When rhombohedral CaGa2As2 (No. 166) is calculated with HSE06, the calculated direct gap Eg^dir is 0.46 eV.
When trigonal GaGeSbO6 (No. 149) is calculated with HSE06, the calculated direct gap Eg^dir is 3.50 eV and the crystallographic density Dx is 6.51 g cm⁻³.
We ran HSE06 on monoclinic CdSbO2Br (No. 11) and found that its calculated direct gap Eg^dir is 3.35 eV.
We ran HSE06 on orthorhombic Sc(CN2)F (No. 47) and found that its calculated direct gap Eg^dir is 4.07 eV, its crystallographic density Dx is 2.41 g cm⁻³ and its formation energy with respect to competing phases is 20 meV atom⁻¹.
When RbAu3Se2 (P-3m1) is calculated with r2SCAN+rVV10, the calculated direct gap Eg^dir is 2.05 eV.
We ran HSE06 on NaVMoO6 (Cm) and found that its calculated direct gap Eg^dir is 4.27 eV.
When K3AgO2 (Ibam) is calculated with r²SCAN, the calculated direct gap Eg^dir is 2.24 eV.
When K2NiF4-type dibarium stannate is calculated with HSE06, the calculated direct gap Eg^dir is 4.82 eV.
We ran HSE06 on monoclinic Li3SiB3O8 (No. 3) and found that its calculated direct gap Eg^dir is 8.48 eV.
When trigonal MgBe2As2 (No. 164) is calculated with HSE06, the calculated direct gap Eg^dir is 3.15 eV.
When orthorhombic PdSiS (No. 29) is calculated with HSE06, the calculated direct gap Eg^dir is 1.32 eV.
When SiI2 (P-3m1) is calculated with HSE06, the calculated direct gap Eg^dir is 2.19 eV.
We ran HSE06 on RbAg3TeSe (C2/m) and found that its calculated direct gap Eg^dir is 0.76 eV.
When VO(PO4) (Pnma) is calculated with r²SCAN, the calculated direct gap Eg^dir is 2.12 eV.
We ran HSE06 on monoclinic zirconium(IV) bromide (No. 14) and found that its calculated direct gap Eg^dir is 2.54 eV.
We ran HSE06 on rhombohedral BaSiH6 (No. 166) and found that its calculated direct gap Eg^dir is 4.18 eV.